O4TaY (space group I-4m2) / DFT (LDA) (remark: doubtful) / electron effective mass: 0.47 m_e
Ni5Pt (space group Cmmm), +1% axial strain in the [001] direction / MACE-MPA-0 (machine-learned potential) / volume: 11.8 Å³/atom